Q: What does HSE give for Ga replacing Hf near the interface of an amorphous HfO2 layer on amorphous In3GaZn2O8 (distance to interface 2 = 2.0 Å, in a-HfO2, O coordination number 7) (remark: one site in one model; involves a charge at which the stack's own anions bond to each other; this method missed its lab check)?
A: The Et − Ev (+1/-1), a-In3GaZn2O8 is 1.34 eV, the conduction band minimum of amorphous In3GaZn2O8 minus the (+1/-1) charge transition level is 0.92 eV, the Et − Ev (+1/-1), a-HfO2 is 1.29 eV and the conduction band minimum of amorphous HfO2 minus the (+1/-1) charge transition level is 4.27 eV.